Simulation summary

DFT-r2SCAN run on AlMg2BiO6 (R3, rhombohedral) finished: peak electromechanical coupling k² of the shear thickness mode = 0.8 %, thin-film piezo coefficient e31f (max.) = 0.33 C/m², maximum piezoelectric energy-harvesting figure of merit (FOM) = 0.93 GPa
r2SCAN+rVV10 and r2SCAN run on Sn3SrS4 (Pm, monoclinic) finished: peak electromechanical coupling k² of the shear thickness mode = 2.9 %, thin-film piezo coefficient e31f (max.) = 0.52 C/m², maximum piezoelectric energy-harvesting figure of merit (FOM) = 0.9 GPa
r2SCAN+U and HSE06 run on WCoGdNaO6 (P21, monoclinic) finished: peak electromechanical coupling k² of the shear thickness mode = 2.6 %, thin-film piezo coefficient e31f (max.) = 0.46 C/m², maximum piezoelectric energy-harvesting figure of merit (FOM) = 1.2 GPa
DFT-r2SCAN run on rubidium tetraperoxotantalate (I-42m, tetragonal) finished: peak electromechanical coupling k² of the shear thickness mode = 5.2 %, thin-film piezo coefficient e31f (max.) = 0.45 C/m², maximum piezoelectric energy-harvesting figure of merit (FOM) = 2.3 GPa
DFT-r2SCAN run on Cu2MgSiSe4 (I-42m) finished: peak electromechanical coupling k² of the shear thickness mode = 0.6 %, thin-film piezo coefficient e31f (max.) = 0.16 C/m², maximum piezoelectric energy-harvesting figure of merit (FOM) = 0.3 GPa
DFT-r2SCAN run on Mg2SrBa3Si4O14 (Cm, monoclinic) finished: peak electromechanical coupling k² of the shear thickness mode = 0.4 %, thin-film piezo coefficient e31f (max.) = 0.17 C/m², maximum piezoelectric energy-harvesting figure of merit (FOM) = 0.47 GPa
r2SCAN+U and PBEsol+U run on Sr3TiMo2O9 (C2) finished: peak electromechanical coupling k² of the shear thickness mode = 0.7 %, thin-film piezo coefficient e31f (max.) = 0.26 C/m², maximum piezoelectric energy-harvesting figure of merit (FOM) = 0.19 GPa
DFT-r2SCAN run on ZrHfGe2O8 (I-4m2, tetragonal) finished: peak electromechanical coupling k² of the shear thickness mode = 0.0 %, thin-film piezo coefficient e31f (max.) = 0.05 C/m², maximum piezoelectric energy-harvesting figure of merit (FOM) = 0.02 GPa